Computed values

beta-Ga2O3 (space group C2/m), Fe on Ga's site, charge -1, spin 2, on the Ga site with 6 O at a mean 2.00 Å, about Cs symmetry, nucleus: Fe with 6 O at 2.01 to 2.22 Å, part of the defect and with the most spin by PBEsol on HSE06 geometries (remark: transition-metal guests' couplings missed their lab check; the orbital term is left out, and may be large) → ⁵⁷Fe isotropic HFC constant -19.4 MHz, anisotropic ⁵⁷Fe hyperfine coupling constant b (A∥ = a + 2b) 4.23 MHz
gallium(III) nitride, defect pair of Fe incorporated on the Ga sublattice and a N interstitial, charge -1, spin 3/2, about Cs symmetry, nucleus: Fe with 5 N at 1.91 to 2.10 Å, part of the defect and with the most spin by HSE06 (remark: transition-metal guests' couplings missed their lab check; the orbital term is left out, and may be large) → ⁵⁷Fe isotropic HFC constant -14.4 MHz, anisotropic ⁵⁷Fe hyperfine coupling constant b (A∥ = a + 2b) -7.47 MHz